monoclinic ThIn$_2$PbTe$_4$ [P2/m, no. 10] was studied in r²SCAN+rVV10, where its splitting of the top two valence bands equals 0.98 eV.
Within r²SCAN+rVV10, rhombohedral Mg$_2$SeBr$_2$ [R-3m, no. 166] is found to have a splitting of the top two valence bands of 0.00 eV.
Within r2SCAN meta-GGA, TbOCl [P4/nmm] is found to have a splitting of the top two valence bands of 0.00 eV.
Within r²SCAN+rVV10, triclinic C$_{11}$H$_{12}$OS$_2$ [P-1, no. 2] is found to have a splitting of the top two valence bands of 0.02 eV.
Within r²SCAN+rVV10, orthorhombic Cu$_2$CsBr$_3$ [Cmcm, no. 63] is found to have a splitting of the top two valence bands of 0.24 eV.
Within r²SCAN+rVV10, rhombohedral Sb$_2$TeSe$_2$ [R-3m, no. 166] is found to have a splitting of the top two valence bands of 0.72 eV.
orthorhombic Rb$_2$TeOF$_4$ [Cmcm, no. 63] was studied in r2SCAN meta-GGA, where its splitting of the top two valence bands equals 0.00 eV.
triclinic C$_{30}$H$_{24}$N$_4$O$_2$ [P1, no. 1] was studied in r²SCAN+rVV10, where its splitting of the top two valence bands equals 0.47 eV.
rhombohedral TaHSeS [R3m, no. 160] was studied in r²SCAN+rVV10, where its splitting of the top two valence bands equals 0.67 eV.
Within r²SCAN+rVV10, CsCuZnS2 [Cmme] is found to have a splitting of the top two valence bands of 0.26 eV.
monoclinic CeSrNa$_2$S$_4$ [P2/m, no. 10] was studied in r2SCAN meta-GGA, where its splitting of the top two valence bands equals 0.09 eV.
triclinic HgBaP$_2$O$_7$ [P-1, no. 2] was studied in r2SCAN meta-GGA, where its splitting of the top two valence bands equals 0.01 eV.
Within r²SCAN+rVV10, SbPF6 [Pm] is found to have a splitting of the top two valence bands of 0.55 eV.
Within r2SCAN meta-GGA, MgTa2N4 [Cmcm] is found to have a splitting of the top two valence bands of 0.19 eV.
Cu1 Er3 Ge1 S7 [P6_3] was studied in r2SCAN meta-GGA, where its splitting of the top two valence bands equals 0.00 eV.
Within r2SCAN meta-GGA, ScTaCo2Sb2 [Pmn21] is found to have a splitting of the top two valence bands of 0.15 eV.